Simulation summary

Compound; System; Theory; Remark; out-of-plane IR intensity per cell [km/mol]
α-cristobalite SiO2(101) with 4.9 single silanols per nm²; "band of the O-H stretch of weakly hydrogen-bonded OH bonded to Si (the lower in wavenumber of 2 such; 4 modes per cell) at the reacting site before the step O-H* + RuCpEt(CO)2 → O-Ru(C5H5)(CO)2* + C2H6, 1.6 nm² cell"; r2SCAN+rVV10; not checked against measurements; 71